1. ordered NbW0.5Mo0.5 (space group Fm-3m): optB86b-vdW volume 16.6 Å³ per atom
2. CoW2Mo (space group Ama2): MS1 density of states within about 0.4 eV of the Fermi level 0.809 states/eV per atom, spin polarisation near the Fermi level -17.38 %, largest spin moment on one atom 1.484 μB, energy of mixing from Mo3Co and W3Co in the Pm-3n structure -5.961 meV/atom
3. Ga3Al2AsSb4 (space group Imm2), -1.5% uniaxial strain along [010]: r2SCAN (remark: without LO-TO splitting) top optical phonon 350 cm⁻¹
4. AlGa3P2Sb2 (space group P3m1): LDA density of states within about 0.2 eV of the Fermi level 0.079 states/eV per atom
5. CdB2PbO6 (space group R-3): PBEsol energy of formation -1.78 eV per atom
6. Al3AsSb2 (space group P3m1): PBEsol+D3(BJ)+SOC calculated smallest direct gap 0.165 eV
7. TaAu2Al (space group P63/mmc): r2SCAN volume 17.5 Å³ per atom
8. RuO2 (ruthenia) (space group P42/mnm), biaxially strained by -1.5% in the (001) plane: PBEsol+DMFT largest lasting moment of a d shell in the paramagnet 0.573 μB, largest instantaneous moment of a d shell 1.635 μB, mass enhancement of the quasiparticles 1.577
9. TiSnPtSe6 (space group P312), at 6 GPa: r²SCAN+rVV10 (remark: without LO-TO splitting) top optical phonon 254 cm⁻¹
10. Pd3PtGe4 (space group Pm): PET-MAD-S 1.6 (machine-learned potential) volume 16.3 Å³ per atom
11. AuKRbAs (space group P21/m): optB86b-vdW energy of formation -0.52 eV per atom
12. GaAlZn2Ag2Se6 (space group P1): PBEsol calculated band gap 0.24 eV
13. ordered InAs0.4Sb0.6 (space group R3m): rMS-RPBEl density of states within about 0.2 eV of the Fermi level 0.040 states/eV per atom
14. Ti2ZrLuP2 (space group I4mm), biaxially strained by -1.5% in the (001) plane: PBEsol volume 16.2 Å³ per atom
15. K3TaSeTe3 (space group R3m): PBEsol volume 36.3 Å³ per atom
16. Pb2GeSSe2 (space group Imm2): mBEEF volume 26.7 Å³ per atom